DFT results

With SCAN+rVV10, we obtain for nitrogen replacing oxygen (site 1 of 4) in HfNb3O8 (space group R-3m) (x_N = 12.5%) (remark: doubtful: the average over energy may be far from the value at the Fermi level itself, and can even change the other way) an electronic density of states near the Fermi level (within about 0.4 eV) of 0.736 states/eV per atom.

With MS2, we obtain for chromium replacing magnesium in anti-bixbyite Mg3N2 (substitution level 1/24) (remark: doubtful: it includes the strain energy of another functional's geometry) an energy of substitution of 1.89 eV.

Calculations on hafnium replacing tantalum in TaW2Mo (space group P4/mmm) (substitution level 1/8) with optB88-vdW (remark: doubtful: it includes the strain energy of another functional's geometry) yield an energy of substitution of 0.35 eV.

With HSE06, we obtain for a (100)-oriented film of Zr2Nb (≈8 Å thick, Nb → Ta substitution at the outermost Nb sites) a workfunction of 3.23 eV.

With r2SCAN+rVV10, we obtain for silver replacing calcium in CaZnO2 (space group Pnma) (substitution level 1/8) an energy of substitution of 7.04 eV.

Calculations on ordered ZnS0.25Te0.75 (100) (space group I-42m) (thickness t = 5.9 Å) with HSE06 yield an ionization energy of 6.05 eV.

With HSE06, we obtain for Sc2N (space group P63mc) an electronic density of states near the Fermi level (within about 0.2 eV) of 0.546 states/eV per atom.

Calculations on zirconium replacing hafnium in Hf2Ge (space group I4/mcm) (substitution level 1/16) with vdW-DF2 (remark: doubtful: it includes the strain energy of another functional's geometry) yield an energy of substitution of -0.17 eV.

Calculations on ordered Cs0.5Rb0.5CdSb (space group P4mm) with MACE-MPA-0 (machine-learned potential) yield a bulk modulus B_0 of 17 GPa.

With OFR2, we obtain for Nb2W2Mo3 (space group C2/m) (remark: doubtful: it includes the strain energy of another functional's geometry) a formation energy of -0.08 eV/atom.

Calculations on gallium replacing tin in MgSnPAs (space group I212121) (substitution level 1/8) with r²SCAN yield an energy of substitution of 0.42 eV.

With PET-OMat-S (machine-learned potential), we obtain for Nb2Au12ZnNi (space group I4/mmm) (remark: doubtful: the cell and its end members may not have kept one structure) an alloy formation enthalpy from the P4/mmm parent compounds NbAu6Ni and NbAu6Zn of -0.068 meV atom⁻¹.

Calculations on a neutral calcium interstitial in Ca2Ag5Zn2 (space group P4/mmm) (periodic cell with 36 atoms) with N12 yield an electronic density of states near the Fermi level (within about 0.4 eV) of 0.406 states/eV per atom.

With r²SCAN, we obtain for Mo2RhNi (space group P4/mmm) a unit-cell edge length a of 2.685 Å, a c of 7.621 Å, a density of 10.69 g/cm³, a mean NN distance of 2.650 Å and an average distance d_avg from Ni to the 12 nearest atoms of 2.654 Å.

With HISS, we obtain for Ru3RhAl4 (100) (space group I4/mmm) (thickness t = 6.3 Å) a calculated bandgap of 0.00 eV.

Calculations on Zr2CoGa (110) (space group P21/m) (thickness t = 9.1 Å) with HSE06 yield an electronic density of states near the Fermi level (within about 0.2 eV) of 0.607 states/eV per atom.